Calculated properties

Formula  Space group  Case  Functional  Remark  Result
Ge  -  V<sub>Ge</sub> center, net spin moment: 0 μB for charge 0, 1 μB for charge -1  HSE06  the spin is unsure  charge-state transition level (0/−) referenced to the VBM 0.22 eV; charge-state transition level (0/−) under the CBM 0.57 eV
α-quartz SiO2  P3221  P on Si's site next to a vacancy of O, net spin 0 μB at charge +3 and 1 μB at charge +2, in a metastable form at charge +3  r2SCAN  the pair isn't bound at some charges; an unsure charge correction; one charge would lose its carrier to a band; this method missed its lab check  charge-state transition level (3+/2+) referenced to the VBM -0.55 eV; charge-state transition level (3+/2+) under the CBM 7.16 eV
4H-SiC  -  Cu<sub>Si</sub> center, at the h site of Si, total magnetic moment 3 μ_B for q = 0 and 2 μ_B for q = -1  r2SCAN  this method missed its lab check  charge-state transition level (0/−) referenced to the VBM 0.97 eV; charge-state transition level (0/−) under the CBM 1.64 eV
β-Si<sub>3</sub>N<sub>4</sub>  -  B<sub>N</sub> center, Wyckoff position 2c, coordinated by 3 Si at an average distance of 1.73 Å  G₀W₀@r2SCAN + r2SCAN relaxation energies  the host's gap may be too narrow; not converged with the cell's size; not checked against measurements  charge-state transition level (+/0) referenced to the VBM 0.99 eV; charge-state transition level (0/−) referenced to the VBM 4.08 eV; charge-state transition level (−/2−) referenced to the VBM 5.22 eV
1T-HfS2  P-3m1  interstitial H  HSE06  -  charge-state transition level (+/−) referenced to the VBM 1.62 eV; charge-state transition level (+/−) under the CBM 0.22 eV
bixbyite In<sub>2</sub>O<sub>3</sub>  -  Bi<sub>In</sub> center, 24d Wyckoff site with 6 oxygen neighbors, average site–O distance 2.19 Å  DD-RSH-CAM  spin-orbit coupling matters here, and is left out; the host's gap may be too wide  charge-state transition level (2+/0) referenced to the VBM 2.57 eV; charge-state transition level (2+/0) under the CBM 1.11 eV
an extra Cu atom in amorphous Y2O3  -  mean over cells' lowest sites  r2SCAN  not checked against measurements; a learned potential made the glass  charge-state transition level (2+/+) referenced to the VBM 1.29 eV
adatom of S on free-standing puckered monolayer SnS  -  -  r2SCAN+rVV10 with spin–orbit coupling  an unsure charge correction; such values missed their lab check  charge-state transition level (2+/0) referenced to the VBM -0.19 eV; charge-state transition level (2+/0) under the CBM 1.97 eV; defect level ε(+2/0) with respect to the vacuum level -5.15 eV
wurtzite AlN  P63mc  Ge on Al's site next to interstitial H, in its lowest form at each charge  DD-r2SCAN  the pair may not be bound; not checked against measurements  charge-state transition level (2+/0) referenced to the VBM 3.18 eV; pressure dependence of the (+2/0) level above E<sub>V</sub>, d(E<sub>T</sub> − E<sub>V</sub>)/dP -8 meV/GPa; pressure coefficient of the energy separation from the (+2/0) level up to the CBM 52 meV/GPa
Rh on Mo's site in free-standing monolayer 2H-MoTe2  -  -  rev-vdW-DF2  such values missed their lab check  charge-state transition level (2+/+) referenced to the VBM -0.33 eV; charge-state transition level (2+/+) under the CBM 1.44 eV; defect level ε(+2/+1) with respect to the vacuum level -5.41 eV; charge-state transition level (+/0) referenced to the VBM 0.18 eV; charge-state transition level (+/0) under the CBM 0.93 eV; defect level ε(+1/0) with respect to the vacuum level -4.90 eV
Ge<sub>4</sub>Se<sub>3</sub>S  No. 2  Al<sub>Ge</sub> center, chemically ordered alloy, 2i lattice site, coordination shell of 1 S and 2 Se with mean radius 2.53 Å  r2SCAN+rVV10 with HSE06 band edges  a charge may not be stable; this method missed its lab check  charge-state transition level (+/0) referenced to the VBM 0.58 eV; charge-state transition level (+/0) under the CBM 0.87 eV; charge-state transition level (0/−) referenced to the VBM 0.79 eV; charge-state transition level (0/−) under the CBM 0.67 eV
single interstitial Co atom in a-GeSe<sub>2</sub>  -  energetically preferred site of each cell, arithmetic mean over cells  r2SCAN  not checked against measurements; a learned potential made the glass; the guest binds to a flaw of the glass in some cells; inside a band  charge-state transition level (2+/0) referenced to the VBM -0.03 eV
F_ad on free-standing ML InSe  -  -  rev-vdW-DF2  the same atoms are lower as another defect; such values missed their lab check  charge-state transition level (+/0) referenced to the VBM 0.99 eV; charge-state transition level (+/0) under the CBM 0.47 eV; defect level ε(+1/0) with respect to the vacuum level -5.17 eV; charge-state transition level (0/−) referenced to the VBM 0.90 eV; charge-state transition level (0/−) under the CBM 0.56 eV; defect level ε(0/-1) with respect to the vacuum level -5.26 eV
Zr_ad on free-standing ML 2H-MoS<sub>2</sub>  -  -  HSE06  such values missed their lab check  charge-state transition level (2+/+) referenced to the VBM 0.53 eV; charge-state transition level (2+/+) under the CBM 1.69 eV; defect level ε(+2/+1) with respect to the vacuum level -5.85 eV
Si  -  As<sub>i</sub> center, net spin moment: 0 μB for charge +3, 1 μB for charge +2  HISS  the same atoms are lower as another defect; it has rearranged away from the named sites; one charge is never the lowest (negative U); this method missed its lab check  charge-state transition level (3+/2+) referenced to the VBM 0.55 eV; charge-state transition level (3+/2+) under the CBM 0.87 eV
CuAu-ordered GaAlAs<sub>2</sub>  No. 115  Cu<sub>i</sub> center, alloy with an ordered atomic arrangement  DD-RSH-CAM  a lower state may be missing; a less sure level; may be too deep; less sure for a partly filled d or f shell; this method missed its lab check  charge-state transition level (+/0) referenced to the VBM 1.77 eV; charge-state transition level (+/0) under the CBM 0.26 eV